Calculated properties

- low-density a-InGaZnO4 model with ρ = 4.75 g·cm⁻³, O atom (bonded to 2 Ga and 1 Zn at 1.87 to 1.99 Å), melt-quench model no. 7, without defects: LAK on r²SCAN geometries (remark: such values missed their lab check; a learned potential made the glass) ¹⁷O quadrupolar coupling constant C_Q 4.42 MHz